Calculated properties

- Rb2BePo2 (space group Ibam): r2SCAN+rVV10 V/N 38.0 Å³/atom
- Mn2CoPt5 (space group Pbam): r2SCAN meta-GGA occupation n_3d per Mn atom 5.5, manganese 3d band centre (filled states only, Fermi level at zero) -2.91 eV, occupation n_3d per Co atom 7.6, cobalt 3d band centre (filled states only, Fermi level at zero) -2.58 eV, occupation n_5d per Pt atom 9.0, platinum 5d band centre (filled states only, Fermi level at zero) -3.49 eV